Computed values

r²SCAN run on R8 Si (R-3), Ga substituting for Si (site 1 of 2), 1 in 32 finished: substitution energy = 0.58 eV
PBE run on alpha-copper indium selenide, Pb substituting for In, 1-in-8 replacement finished: substitution energy = 0.89 eV
LDA run on CdPtF₆ (R3̄), Bi substituting for Pt, 1-in-4 replacement (remark: doubtful: it includes the strain energy of another functional's geometry) finished: substitution energy = -2.87 eV
LAK run on Sn₂GeSi₅ (R3m), Bi substituting for Si (next to 4 Si), 1-in-20 replacement (remark: doubtful: it includes the strain energy of another functional's geometry) finished: substitution energy = 1.37 eV
PBEsol run on Na₂Ge₂Se₅ (Cmcm), P substituting for Se (site 2 of 5), 1-in-20 replacement (remark: doubtful) finished: substitution energy = 2.18 eV
SevenNet-l3i5 (machine-learned potential) run on Ti₂CdPb (Pmmm), Mg substituting for Cd, 1-in-8 replacement finished: substitution energy = 0.09 eV
PBEsol run on WMoGe₂Si₂ (P4mm), Nb substituting for W, 1-in-4 replacement (remark: doubtful: it includes the strain energy of another functional's geometry) finished: substitution energy = -0.77 eV
PBE run on HfZr₂TiO₈ (Pm), Si substituting for Ti, 1-in-4 replacement finished: substitution energy = 1.45 eV
PBE+D3(BJ) run on zirconium(IV) telluride (P3̄m1), I substituting for Te, 1-in-18 doping, with -0.75% equibiaxial strain parallel to (0001) finished: substitution energy = -0.46 eV
PET-OMat-S (machine-learned potential) run on Ru₂Cu₃Al₅ (P4/mmm), Sn substituting for Al (next to 6 Al and 8 Ru), 1-in-20 replacement finished: substitution energy = 1.26 eV
PBE run on SnSi₇ (P4̄m2), Ga substituting for Si (site 3 of 4), 1-in-28 replacement finished: substitution energy = 0.41 eV
r²SCAN run on ScTlS₂ (P6₃/mmc), Ca substituting for Tl, 1-in-8 replacement finished: substitution energy = -1.94 eV